Compound & Space group & Case & Functional & Remark & Result \\
\hline
ytterbium(III) phosphide & #225 & neutral point defect P_{i}, calculated in a cell of 32 atoms & r2SCAN & doubtful & density of states within about 0.4 eV of the Fermi level 5.266 states/eV per atom \\
Ca5Zn2Al & #69 & point defect Hg_{Zn}, 1 out of 8 & LDA & - & density of states within about 0.4 eV of the Fermi level 0.869 states/eV per atom \\
Zr2TaSiC4 & #156 & - & r²SCAN+SOC & - & density of states within about 0.4 eV of the Fermi level 0.304 states/eV per atom \\
BaSrCa2Pt & #10 & point defect La_{Ca}, 1 out of 12 & vdW-DF-C09 & - & density of states within about 0.4 eV of the Fermi level 0.738 states/eV per atom \\
YB & Cmcm & neutral H interstitial, 36-atom cell & HSE06 & - & density of states within about 0.4 eV of the Fermi level 0.505 states/eV per atom \\
Pt4SSe4Te3 & #6 & - & HISS & - & density of states within about 0.4 eV of the Fermi level 0.199 states/eV per atom \\
Ga2Al2AsSb3 & #156 & neutral point defect Ga_{Al} (site 2 of 2), calculated in a cell of 32 atoms & HSE06 & - & density of states within about 0.4 eV of the Fermi level 0.030 states/eV per atom \\
Hf3Zr3ZnBi2 & #157 & - & r²SCAN+SOC & - & density of states within about 0.4 eV of the Fermi level 0.572 states/eV per atom \\
CaFeIrP2 & #119 & - & v2-sregTM & - & density of states within about 0.4 eV of the Fermi level 0.390 states/eV per atom \\
SrPt4Ge12 & Im-3 & - & HISS & - & density of states within about 0.4 eV of the Fermi level 0.406 states/eV per atom \\
Sc3Co2Al4 & #174 & - & PBEsol & - & density of states within about 0.4 eV of the Fermi level 0.595 states/eV per atom; spin polarisation near the Fermi level -7.00 %; largest spin moment on one atom 0.489 μB \\
La2IrRh3Ga4 & P-4m2 & neutral Ga vacancy (next to 1 Ga, 2 Ir and 2 Rh), 30-atom cell & r2SCAN & - & density of states within about 0.4 eV of the Fermi level 0.476 states/eV per atom \\